DFT results

crystal	case	method	remark	result
bare W(110)	(cyclopentadienyl)tris(dimethylamido)zirconium adsorbed on a full inhibitor layer of butanethiol (bound by BuSH → C4H9S* + ½ H2; 6.1 per nm²), less one molecule per cell,, 1.48 nm² cell	r2SCAN+rVV10	the reference layer relaxed to a lower form	minimum C(molecule)–H(inhibitor) distance 2.66 Å; Zr height of the precursor above the pristine layer's top heavy atom 3.4 Å; Bader charge of the adsorbate 0.01 e
bare TiN(100)	Mo(CO)6 adsorbed on a full inhibitor layer of acetylacetone (enol) (bound by Hacac → C5H7O2* + ½ H2; 3.4 per nm²), less one molecule per cell,, 1.78 nm² cell	r2SCAN+rVV10	-	minimum C(molecule)–H(inhibitor) distance 2.42 Å; Mo height of the precursor above the pristine layer's top heavy atom 2.3 Å; Bader charge of the adsorbate -0.11 e